1. Ir1 Li1 O6 Si2 (R3): r2SCAN theoretical E_g^dir 3.348 eV
2. Cd1 O3 Zn2 (P3m1): revPBE0 theoretical E_g^dir 1.854 eV